LAK on r²SCAN geometries gives an H atom (of a hydroxyl; nearest O at 1.000 and 1.62 Å; its O has Ga at 1.94 Å (which has 4 O), Zn at 1.98 Å (4 O)) at interstitial H (charge -1; as a hydroxyl; nearest metals Ga at 2.3 Å, Zn at 2.4 Å, Zn at 2.7 Å, Ga at 2.8 Å and In at 2.9 Å) in low-density a-InGaZnO4 model with ρ = 5.53 g·cm⁻³ (remark: such values missed their lab check, which had only other elements; a learned potential made the glass; metals trap two of the electrons, and in HSE06 such forms are almost never as stable as charge +1) a ²H quadrupole coupling constant C_Q of 0.187 MHz and a η_Q of 0.18.